r2SCAN+rVV10 predicts that GaPSe2S2 in P1 has an avg. Bader vol. (Ga) of 13.6 Å³, an avg. Bader vol. (P) of 12.6 Å³, an avg. Bader vol. (Se) of 30.5 Å³ and an avg. Bader vol. (S) of 28.3 Å³. DFT-r2SCAN predicts that Ba2Pd3Zn in Pmm2 has an avg. Bader vol. (Ba) of 27.1 Å³, an avg. Bader vol. (Pd) of 27.3 Å³ and an avg. Bader vol. (Zn) of 21.3 Å³. DFT-r2SCAN predicts that MoPt2Zn in P4/mmm has an avg. Bader vol. (Mo) of 12.9 Å³, an avg. Bader vol. (Pt) of 17.6 Å³ and an avg. Bader vol. (Zn) of 10.6 Å³. DFT-r2SCAN gives La2Pd9In in Cmmm an avg. Bader vol. (La) of 21.3 Å³, an avg. Bader vol. (Pd) of 18.5 Å³ and an avg. Bader vol. (In) of 17.8 Å³. DFT-r2SCAN gives Sc2VCo3 in P63/mmc an avg. Bader vol. (Sc) of 10.6 Å³, an avg. Bader vol. (V) of 12.4 Å³ and an avg. Bader vol. (Co) of 16.4 Å³. r2SCAN+rVV10 gives RbAgI3 in Cmc21 an avg. Bader vol. (Rb) of 29.9 Å³, an avg. Bader vol. (Ag) of 25.2 Å³ and an avg. Bader vol. (I) of 49.2 Å³. r2SCAN+rVV10 gives TlPdTe in C2/m an avg. Bader vol. (Tl) of 28.2 Å³, an avg. Bader vol. (Pd) of 19.7 Å³ and an avg. Bader vol. (Te) of 32.4 Å³. DFT-r2SCAN gives K8Tl11 in R-3c an avg. Bader vol. (K) of 28.0 Å³ and an avg. Bader vol. (Tl) of 47.8 Å³. r2SCAN+rVV10 predicts that LuScS2Br2 in Pmm2 has an avg. Bader vol. (Lu) of 13.6 Å³, an avg. Bader vol. (Sc) of 10.3 Å³, an avg. Bader vol. (S) of 29.6 Å³ and an avg. Bader vol. (Br) of 37.8 Å³. DFT-r2SCAN gives MgBeS2 in P-4m2 an avg. Bader vol. (Mg) of 6.1 Å³, an avg. Bader vol. (Be) of 2.2 Å³ and an avg. Bader vol. (S) of 32.5 Å³. DFT-r2SCAN predicts that ScRh4Ge2 in Pnma has an avg. Bader vol. (Sc) of 10.3 Å³, an avg. Bader vol. (Rh) of 17.0 Å³ and an avg. Bader vol. (Ge) of 12.7 Å³. DFT-r2SCAN predicts that Mg3Ag2Ga4Al2 in P-3m1 has an avg. Bader vol. (Mg) of 6.6 Å³, an avg. Bader vol. (Ag) of 24.9 Å³, an avg. Bader vol. (Ga) of 26.8 Å³ and an avg. Bader vol. (Al) of 14.7 Å³. DFT-r2SCAN gives La3Zn4In2 in C2/m an avg. Bader vol. (La) of 24.6 Å³, an avg. Bader vol. (Zn) of 22.8 Å³ and an avg. Bader vol. (In) of 29.9 Å³. DFT-r2SCAN gives CuGaAl2 in Cmcm an avg. Bader vol. (Cu) of 21.6 Å³, an avg. Bader vol. (Ga) of 17.5 Å³ and an avg. Bader vol. (Al) of 11.6 Å³. DFT-r2SCAN gives TaPdAu4 in C2/m an avg. Bader vol. (Ta) of 13.4 Å³, an avg. Bader vol. (Pd) of 15.5 Å³ and an avg. Bader vol. (Au) of 18.0 Å³. DFT-r2SCAN gives BaPtGeO6 in P312 an avg. Bader vol. (Ba) of 26.0 Å³, an avg. Bader vol. (Pt) of 11.6 Å³, an avg. Bader vol. (Ge) of 6.2 Å³ and an avg. Bader vol. (O) of 14.6 Å³. r2SCAN+rVV10 predicts that In2SnBr2Cl2 in C2/m has an avg. Bader vol. (In) of 30.0 Å³, an avg. Bader vol. (Sn) of 21.9 Å³, an avg. Bader vol. (Br) of 39.6 Å³ and an avg. Bader vol. (Cl) of 30.3 Å³. DFT-r2SCAN predicts that PrCoIn5 in P4/mmm has an avg. Bader vol. (Pr) of 21.6 Å³, an avg. Bader vol. (Co) of 16.1 Å³ and an avg. Bader vol. (In) of 24.6 Å³. DFT-r2SCAN predicts that LaAu2Ge3 in I4/mmm has an avg. Bader vol. (La) of 22.2 Å³, an avg. Bader vol. (Au) of 23.1 Å³ and an avg. Bader vol. (Ge) of 19.5 Å³. DFT-r2SCAN predicts that La2MgNbO6 in P21/c has an avg. Bader vol. (La) of 17.8 Å³, an avg. Bader vol. (Mg) of 4.5 Å³, an avg. Bader vol. (Nb) of 9.8 Å³ and an avg. Bader vol. (O) of 13.1 Å³. r2SCAN+rVV10 gives CsMo3Te3 in P63/m an avg. Bader vol. (Cs) of 37.2 Å³, an avg. Bader vol. (Mo) of 15.4 Å³ and an avg. Bader vol. (Te) of 40.4 Å³. r2SCAN+rVV10 gives Rb2Cu2ThSe4 in C2/m an avg. Bader vol. (Rb) of 27.7 Å³, an avg. Bader vol. (Cu) of 14.7 Å³, an avg. Bader vol. (Th) of 21.4 Å³ and an avg. Bader vol. (Se) of 33.3 Å³. r2SCAN+rVV10 gives Cs2MgCdBr6 in R-3m an avg. Bader vol. (Cs) of 38.5 Å³, an avg. Bader vol. (Mg) of 5.9 Å³, an avg. Bader vol. (Cd) of 16.4 Å³ and an avg. Bader vol. (Br) of 37.5 Å³. r2SCAN+rVV10 gives KTl3Br6 in P21/c an avg. Bader vol. (K) of 21.3 Å³, an avg. Bader vol. (Tl) of 27.7 Å³ and an avg. Bader vol. (Br) of 38.6 Å³. DFT-r2SCAN predicts that Ba2NbF8 in Cm has an avg. Bader vol. (Ba) of 23.2 Å³, an avg. Bader vol. (Nb) of 10.4 Å³ and an avg. Bader vol. (F) of 14.1 Å³. DFT-r2SCAN gives Zr6CrAl2 in P-62m an avg. Bader vol. (Zr) of 19.1 Å³, an avg. Bader vol. (Cr) of 22.7 Å³ and an avg. Bader vol. (Al) of 25.5 Å³. DFT-r2SCAN predicts that Ca3GeN in Pm-3m has an avg. Bader vol. (Ca) of 14.4 Å³, an avg. Bader vol. (Ge) of 47.4 Å³ and an avg. Bader vol. (N) of 19.3 Å³. r2SCAN+rVV10 predicts that Pb2SnCl8 in C2/m has an avg. Bader vol. (Pb) of 23.3 Å³, an avg. Bader vol. (Sn) of 12.6 Å³ and an avg. Bader vol. (Cl) of 30.5 Å³. r2SCAN+rVV10 predicts that Ba2BeP2 in Ibam has an avg. Bader vol. (Ba) of 28.4 Å³, an avg. Bader vol. (Be) of 2.8 Å³ and an avg. Bader vol. (P) of 36.3 Å³. r2SCAN+rVV10 gives K2CuMnSe4 in Fddd an avg. Bader vol. (K) of 21.3 Å³, an avg. Bader vol. (Cu) of 14.4 Å³, an avg. Bader vol. (Mn) of 11.7 Å³ and an avg. Bader vol. (Se) of 35.0 Å³. r2SCAN+rVV10 predicts that Na2CaP2S6·8H2O in C2/c has an avg. Bader vol. (Na) of 9.1 Å³, an avg. Bader vol. (Ca) of 11.7 Å³, an avg. Bader vol. (H) of 2.2 Å³, an avg. Bader vol. (P) of 11.0 Å³, an avg. Bader vol. (O) of 17.8 Å³ and an avg. Bader vol. (S) of 31.8 Å³. r2SCAN+U gives Ag2FeO4 in Fddd an avg. Bader vol. (Ag) of 15.3 Å³, an avg. Bader vol. (Fe) of 9.8 Å³ and an avg. Bader vol. (O) of 13.0 Å³.